At the PBEsol + harmonic transition-state theory on rescaled r2SCAN geometries and vibrations level, B migration by the interstitial mechanism in Ni3Si (Pm-3m) (under 1 bar each of B2H6 and H2, as if the solution stayed dilute and no compound formed) (remark: not checked against measurements) shows a log₁₀ of the permeability Φ (atoms m⁻¹ s⁻¹) at 100 °C of -1.8.
At the RPBE + harmonic transition-state theory on rescaled r2SCAN geometries and vibrations level, diffusion of interstitial B in Ru (P63/mmc, no. 194) (B2H6/H2 atmosphere with 1 bar of each gas, along the fastest direction [001], extrapolated from the dilute regime assuming no compound forms) (remark: the same calculation in r2SCAN missed its lab check on diffusivities) shows a log₁₀ of the permeability Φ (atoms m⁻¹ s⁻¹) at 100 °C of -5.6.
At the PBEsol + harmonic transition-state theory on rescaled r2SCAN geometries and vibrations level, diffusion of interstitial C in Ta (Im-3m, no. 229) (p(CH4) = p(H2) = 1 bar, assuming a dilute solution and no compound formation) (remark: the same calculation in r2SCAN missed its lab check on diffusivities; beyond the dilute limit, so only a formal value) shows a log₁₀ of the permeability Φ (atoms m⁻¹ s⁻¹) at 100 °C of 6.7, a log₁₀ of the permeability Φ (atoms m⁻¹ s⁻¹) at 400 °C of 16.1 and a log₁₀ of the permeability Φ (atoms m⁻¹ s⁻¹) at 800 °C of 20.7.
According to PBEsol + harmonic transition-state theory on rescaled r2SCAN geometries and vibrations, diffusion of interstitial Cl in NiAl (Pm-3m, no. 221) (exposed to Cl2 at 1 bar, extrapolated from infinite dilution, ignoring compound formation) (remark: not checked against measurements; the small cell strains the interstitial, raising its energy; the small cell strains the saddle, raising its energy) has a log₁₀ of the permeability Φ (atoms m⁻¹ s⁻¹) at 100 °C of -56.0, a log₁₀ of the permeability Φ (atoms m⁻¹ s⁻¹) at 400 °C of -23.1 and a log₁₀ of the permeability Φ (atoms m⁻¹ s⁻¹) at 800 °C of -7.8.
At the r2SCAN + harmonic transition-state theory level, diffusion of interstitial F in Ni3Al (Pm-3m, no. 221) (exposed to F2 at 1 bar, extrapolated from infinite dilution, ignoring compound formation) (remark: not checked against measurements; run without spin, though r2SCAN would give the crystal moments) shows a log₁₀ of the permeability Φ (atoms m⁻¹ s⁻¹) at 100 °C of 1.0, a log₁₀ of the permeability Φ (atoms m⁻¹ s⁻¹) at 400 °C of 8.7 and a log₁₀ of the permeability Φ (atoms m⁻¹ s⁻¹) at 800 °C of 12.2.
According to RPBE + harmonic transition-state theory on rescaled r2SCAN geometries and vibrations, diffusion of interstitial H in IrAl (Pm-3m, no. 221) (tunneling neglected, 1 bar H2, assuming a dilute solution and no compound formation) (remark: not checked against measurements; the real crystal is probably full of vacancies, unlike this ideal one) has a log₁₀ of the permeability Φ (atoms m⁻¹ s⁻¹) at 100 °C of -11.0, a log₁₀ of the permeability Φ (atoms m⁻¹ s⁻¹) at 400 °C of 2.6 and a log₁₀ of the permeability Φ (atoms m⁻¹ s⁻¹) at 800 °C of 8.9.
At the RPBE + harmonic transition-state theory on rescaled r2SCAN geometries and vibrations level, F migration by the interstitial mechanism in RuAl (Pm-3m) (under 1 bar each of HF and H2, as if the solution stayed dilute and no compound formed) (remark: not checked against measurements; rough, as the barrier is comparable to kT) shows a log₁₀ of the permeability Φ (atoms m⁻¹ s⁻¹) at 100 °C of -37.8, a log₁₀ of the permeability Φ (atoms m⁻¹ s⁻¹) at 400 °C of -13.1 and a log₁₀ of the permeability Φ (atoms m⁻¹ s⁻¹) at 800 °C of -1.5.
According to r2SCAN+rVV10 + harmonic transition-state theory on rescaled r2SCAN geometries and vibrations, diffusion of interstitial H in TiAl3 (I4/mmm, no. 139) (tunneling neglected, fastest direction, which lies in the (001) plane, at 1 bar H2, assuming a dilute solution and no compound formation) (remark: not checked against measurements) has a log₁₀ of the permeability Φ (atoms m⁻¹ s⁻¹) at 100 °C of 11.6, a log₁₀ of the permeability Φ (atoms m⁻¹ s⁻¹) at 400 °C of 15.0 and a log₁₀ of the permeability Φ (atoms m⁻¹ s⁻¹) at 800 °C of 16.6.
According to r2SCAN + harmonic transition-state theory, F migration by the interstitial mechanism in RuSi (Pm-3m) (under 1 bar each of HF and H2, as if the solution stayed dilute and no compound formed) (remark: not checked against measurements) has a log₁₀ of the permeability Φ (atoms m⁻¹ s⁻¹) at 100 °C of -61.1, a log₁₀ of the permeability Φ (atoms m⁻¹ s⁻¹) at 400 °C of -25.9 and a log₁₀ of the permeability Φ (atoms m⁻¹ s⁻¹) at 800 °C of -9.5.
At the r2SCAN + harmonic transition-state theory on rescaled RPBE geometries and vibrations level, diffusion of interstitial Cl in Ni (Fm-3m, no. 225) (ferromagnetic, HCl and H2 partial pressures of 1 bar each, assuming a dilute solution and no compound formation) (remark: not checked against measurements; this functional tends to overestimate metals' moments) shows a log₁₀ of the permeability Φ (atoms m⁻¹ s⁻¹) at 100 °C of -68.9, a log₁₀ of the permeability Φ (atoms m⁻¹ s⁻¹) at 400 °C of -30.5 and a log₁₀ of the permeability Φ (atoms m⁻¹ s⁻¹) at 800 °C of -12.6.
According to r2SCAN + harmonic transition-state theory, F migration by the interstitial mechanism in CoAl (Pm-3m) (under 1 bar of F2, as if the solution stayed dilute and no compound formed) (remark: not checked against measurements; run without spin, though r2SCAN would give the crystal moments) has a log₁₀ of the permeability Φ (atoms m⁻¹ s⁻¹) at 100 °C of -4.5, a log₁₀ of the permeability Φ (atoms m⁻¹ s⁻¹) at 400 °C of 5.7 and a log₁₀ of the permeability Φ (atoms m⁻¹ s⁻¹) at 800 °C of 10.5.
At the r2SCAN+rVV10 + harmonic transition-state theory on rescaled r2SCAN geometries and vibrations level, H migration by the interstitial mechanism in NbN (P-6m2) (no tunneling, in the fastest direction, along [001], under 1 bar of H2, as if the solution stayed dilute and no compound formed) (remark: not checked against measurements) shows a log₁₀ of the permeability Φ (atoms m⁻¹ s⁻¹) at 100 °C of -8.4, a log₁₀ of the permeability Φ (atoms m⁻¹ s⁻¹) at 400 °C of 4.2 and a log₁₀ of the permeability Φ (atoms m⁻¹ s⁻¹) at 800 °C of 10.0.
According to RPBE + harmonic transition-state theory on rescaled r2SCAN geometries and vibrations, diffusion of interstitial F in Mo (Im-3m, no. 229) (exposed to F2 at 1 bar, extrapolated from infinite dilution, ignoring compound formation) (remark: not checked against measurements) has a log₁₀ of the permeability Φ (atoms m⁻¹ s⁻¹) at 100 °C of -11.9, a log₁₀ of the permeability Φ (atoms m⁻¹ s⁻¹) at 400 °C of 1.3 and a log₁₀ of the permeability Φ (atoms m⁻¹ s⁻¹) at 800 °C of 7.5.
At the RPBE + harmonic transition-state theory on rescaled r2SCAN geometries and vibrations level, Cl migration by the interstitial mechanism in ScAl (Pm-3m) (under 1 bar of Cl2, as if the solution stayed dilute and no compound formed) (remark: not checked against measurements) shows a log₁₀ of the permeability Φ (atoms m⁻¹ s⁻¹) at 100 °C of -15.2, a log₁₀ of the permeability Φ (atoms m⁻¹ s⁻¹) at 400 °C of -0.4 and a log₁₀ of the permeability Φ (atoms m⁻¹ s⁻¹) at 800 °C of 6.5.
According to PBEsol + harmonic transition-state theory on rescaled r2SCAN geometries and vibrations, diffusion of interstitial H in V2AlC (P63/mmc, no. 194) (tunneling neglected, fastest direction, which lies in the (001) plane, at 1 bar H2, assuming a dilute solution and no compound formation) (remark: not checked against measurements) has a log₁₀ of the permeability Φ (atoms m⁻¹ s⁻¹) at 100 °C of 11.3, a log₁₀ of the permeability Φ (atoms m⁻¹ s⁻¹) at 400 °C of 14.7 and a log₁₀ of the permeability Φ (atoms m⁻¹ s⁻¹) at 800 °C of 16.3.
At the RPBE + harmonic transition-state theory on rescaled r2SCAN geometries and vibrations level, I migration by the interstitial mechanism in Al3Sc (Pm-3m) (at rest I takes a site of Al and pushes that atom out, under 1 bar each of HI and H2, as if the solution stayed dilute and no compound formed) (remark: not checked against measurements; the small cell strains the interstitial, raising its energy; the small cell strains the saddle, raising its energy) shows a log₁₀ of the permeability Φ (atoms m⁻¹ s⁻¹) at 100 °C of -73.2, a log₁₀ of the permeability Φ (atoms m⁻¹ s⁻¹) at 400 °C of -33.0 and a log₁₀ of the permeability Φ (atoms m⁻¹ s⁻¹) at 800 °C of -14.3.
According to r2SCAN + harmonic transition-state theory, diffusion of interstitial I in Ir (Fm-3m, no. 225) (I displaces a lattice Ir atom and takes its site en route, I2 pressure of 1 bar, dilute-solution approximation, compound formation neglected) (remark: not checked against measurements; the small cell strains the interstitial, raising its energy; the small cell strains the saddle, raising its energy) has a log₁₀ of the permeability Φ (atoms m⁻¹ s⁻¹) at 100 °C of -178.1, a log₁₀ of the permeability Φ (atoms m⁻¹ s⁻¹) at 400 °C of -91.0 and a log₁₀ of the permeability Φ (atoms m⁻¹ s⁻¹) at 800 °C of -50.5.
At the r2SCAN + harmonic transition-state theory level, O migration by the interstitial mechanism in Ni2Si (Pnma) (in the fastest direction, along [010], under 1 bar of O2, as if the solution stayed dilute and no compound formed) (remark: not checked against measurements) shows a log₁₀ of the permeability Φ (atoms m⁻¹ s⁻¹) at 100 °C of 1.9, a log₁₀ of the permeability Φ (atoms m⁻¹ s⁻¹) at 400 °C of 8.8 and a log₁₀ of the permeability Φ (atoms m⁻¹ s⁻¹) at 800 °C of 12.0.
According to r2SCAN+rVV10 + harmonic transition-state theory on rescaled r2SCAN geometries and vibrations, diffusion of interstitial Cl in NiSi (Pnma, no. 62) (Cl on the Si site with that atom kicked out in the ground state, along the fastest diffusion direction, [010], HCl and H2 at 1 bar each, assuming a dilute solution and no compound formation) (remark: not checked against measurements; the small cell strains the interstitial, raising its energy; the small cell strains the saddle, raising its energy; one saddle of the network is mostly a move of host atoms, with an assumed prefactor; an unconverged hop may be higher; a lower path may have been missed; reaching this path from the most stable site may cost more) has a log₁₀ of the permeability Φ (atoms m⁻¹ s⁻¹) at 100 °C of -79.8, a log₁₀ of the permeability Φ (atoms m⁻¹ s⁻¹) at 400 °C of -36.5 and a log₁₀ of the permeability Φ (atoms m⁻¹ s⁻¹) at 800 °C of -16.3.
According to RPBE + harmonic transition-state theory on rescaled r2SCAN geometries and vibrations, H migration by the interstitial mechanism in V2N (P-31m) (no tunneling, in the fastest direction, within the (001) plane, under 1 bar of H2, as if the solution stayed dilute and no compound formed) (remark: not checked against measurements; reaching this path from the most stable site may cost more) has a log₁₀ of the permeability Φ (atoms m⁻¹ s⁻¹) at 100 °C of 8.3, a log₁₀ of the permeability Φ (atoms m⁻¹ s⁻¹) at 400 °C of 13.0 and a log₁₀ of the permeability Φ (atoms m⁻¹ s⁻¹) at 800 °C of 15.1.
At the r2SCAN + harmonic transition-state theory level, diffusion of interstitial C in W (Im-3m, no. 229) (p(CH4) = p(H2) = 1 bar, assuming a dilute solution and no compound formation) (remark: this method missed its lab check on diffusivities) shows a log₁₀ of the permeability Φ (atoms m⁻¹ s⁻¹) at 100 °C of -34.2, a log₁₀ of the permeability Φ (atoms m⁻¹ s⁻¹) at 400 °C of -6.6 and a log₁₀ of the permeability Φ (atoms m⁻¹ s⁻¹) at 800 °C of 6.5.
At the RPBE + harmonic transition-state theory on rescaled r2SCAN geometries and vibrations level, diffusion of interstitial O in WC (P-6m2, no. 187) (H2O/H2 atmosphere with 1 bar of each gas, along the fastest direction [001], extrapolated from the dilute regime assuming no compound forms) (remark: not checked against measurements; a lower path may have been missed) shows a log₁₀ of the permeability Φ (atoms m⁻¹ s⁻¹) at 100 °C of -80.0, a log₁₀ of the permeability Φ (atoms m⁻¹ s⁻¹) at 400 °C of -35.1 and a log₁₀ of the permeability Φ (atoms m⁻¹ s⁻¹) at 800 °C of -14.2.
At the PBEsol + harmonic transition-state theory on rescaled r2SCAN geometries and vibrations level, diffusion of interstitial N in TiSi2 (Fddd, no. 70) (along the fastest axis [010], indexed with a shortest and c longest, N2 gas at 1 bar, dilute limit assumed, formation of compound phases excluded) (remark: not checked against measurements) shows a log₁₀ of the permeability Φ (atoms m⁻¹ s⁻¹) at 100 °C of -0.2, a log₁₀ of the permeability Φ (atoms m⁻¹ s⁻¹) at 400 °C of 7.9 and a log₁₀ of the permeability Φ (atoms m⁻¹ s⁻¹) at 800 °C of 11.7.
At the r2SCAN + harmonic transition-state theory level, O migration by the interstitial mechanism in AuAl2 (Fm-3m) (under 1 bar each of H2O and H2, as if the solution stayed dilute and no compound formed) (remark: not checked against measurements) shows a log₁₀ of the permeability Φ (atoms m⁻¹ s⁻¹) at 100 °C of 10.7, a log₁₀ of the permeability Φ (atoms m⁻¹ s⁻¹) at 400 °C of 15.1 and a log₁₀ of the permeability Φ (atoms m⁻¹ s⁻¹) at 800 °C of 17.3.
At the r2SCAN + harmonic transition-state theory level, H migration by the interstitial mechanism in TiAl (P4/mmm) (no tunneling, in the fastest direction, within the (001) plane, under 1 bar of H2, as if the solution stayed dilute and no compound formed) (remark: not checked against measurements; run without spin, though r2SCAN would give the crystal moments; beyond the dilute limit, so only a formal value) shows a log₁₀ of the permeability Φ (atoms m⁻¹ s⁻¹) at 100 °C of 13.0.
According to RPBE + harmonic transition-state theory on rescaled r2SCAN geometries and vibrations, diffusion of interstitial C in Ti (P63/mmc, no. 194) (highest-D direction, (001) in-plane, exposed to CH4 and H2 each at 1 bar, Henrian behavior and no compound precipitation assumed) (remark: the same calculation in r2SCAN missed its lab check on diffusivities; beyond the dilute limit, so only a formal value) has a log₁₀ of the permeability Φ (atoms m⁻¹ s⁻¹) at 100 °C of 11.6, a log₁₀ of the permeability Φ (atoms m⁻¹ s⁻¹) at 400 °C of 18.9 and a log₁₀ of the permeability Φ (atoms m⁻¹ s⁻¹) at 800 °C of 22.5.
According to PBEsol + harmonic transition-state theory on rescaled r2SCAN geometries and vibrations, diffusion of interstitial C in Rh (Fm-3m, no. 225) (p(CH4) = p(H2) = 1 bar, assuming a dilute solution and no compound formation) (remark: the same calculation in r2SCAN missed its lab check on diffusivities) has a log₁₀ of the permeability Φ (atoms m⁻¹ s⁻¹) at 100 °C of -22.4, a log₁₀ of the permeability Φ (atoms m⁻¹ s⁻¹) at 400 °C of 0.0 and a log₁₀ of the permeability Φ (atoms m⁻¹ s⁻¹) at 800 °C of 10.7.
According to RPBE + harmonic transition-state theory, diffusion of interstitial O in Co (P63/mmc, no. 194) (ferromagnetic, in the fastest direction, nearly isotropic, under 1 bar of O2, as if the solution stayed dilute and no compound formed) (remark: this method missed its lab check on diffusivities) has a log₁₀ of the permeability Φ (atoms m⁻¹ s⁻¹) at 100 °C of 2.4, a log₁₀ of the permeability Φ (atoms m⁻¹ s⁻¹) at 400 °C of 9.4 and a log₁₀ of the permeability Φ (atoms m⁻¹ s⁻¹) at 800 °C of 12.6.
According to RPBE + harmonic transition-state theory on rescaled r2SCAN geometries and vibrations, diffusion of interstitial Cl in Cu (Fm-3m, no. 225) (exposed to Cl2 at 1 bar, extrapolated from infinite dilution, ignoring compound formation) (remark: not checked against measurements; the small cell strains the interstitial, raising its energy; the small cell strains the saddle, raising its energy) has a log₁₀ of the permeability Φ (atoms m⁻¹ s⁻¹) at 100 °C of -38.8, a log₁₀ of the permeability Φ (atoms m⁻¹ s⁻¹) at 400 °C of -13.6 and a log₁₀ of the permeability Φ (atoms m⁻¹ s⁻¹) at 800 °C of -1.8.
At the r2SCAN+rVV10 + harmonic transition-state theory on rescaled r2SCAN geometries and vibrations level, diffusion of interstitial C in RhAl (Pm-3m, no. 221) (p(CH4) = p(H2) = 1 bar, assuming a dilute solution and no compound formation) (remark: not checked against measurements) shows a log₁₀ of the permeability Φ (atoms m⁻¹ s⁻¹) at 100 °C of -50.7, a log₁₀ of the permeability Φ (atoms m⁻¹ s⁻¹) at 400 °C of -15.7 and a log₁₀ of the permeability Φ (atoms m⁻¹ s⁻¹) at 800 °C of 0.8.
According to r2SCAN + harmonic transition-state theory, H migration by the interstitial mechanism in Nb (Im-3m) (no tunneling, under 1 bar of H2, as if the solution stayed dilute and no compound formed) (remark: this method missed its lab check on activation energies; rough, as the barrier is comparable to kT; beyond the dilute limit, so only a formal value) has a log₁₀ of the permeability Φ (atoms m⁻¹ s⁻¹) at 100 °C of 23.4, a log₁₀ of the permeability Φ (atoms m⁻¹ s⁻¹) at 400 °C of 21.5 and a log₁₀ of the permeability Φ (atoms m⁻¹ s⁻¹) at 800 °C of 20.7.
According to r2SCAN + harmonic transition-state theory, F migration by the interstitial mechanism in TaC (Fm-3m) (at rest F takes a site of C and pushes that atom out, under 1 bar each of HF and H2, as if the solution stayed dilute and no compound formed) (remark: not checked against measurements; one saddle of the network is mostly a move of host atoms, with an assumed prefactor) has a log₁₀ of the permeability Φ (atoms m⁻¹ s⁻¹) at 100 °C of -71.2, a log₁₀ of the permeability Φ (atoms m⁻¹ s⁻¹) at 400 °C of -31.7 and a log₁₀ of the permeability Φ (atoms m⁻¹ s⁻¹) at 800 °C of -13.3.